Simulation summary

monoclinic Ge2BiSbTe5 (Cm) by rev-vdW-DF2 → V/N 33 Å3/atom
RhZn2Ga (P4/mmm) by r²SCAN-L (remark: doubtful: it includes the strain energy of another functional's geometry) → formation energy from the elements -0.3 eV atom⁻¹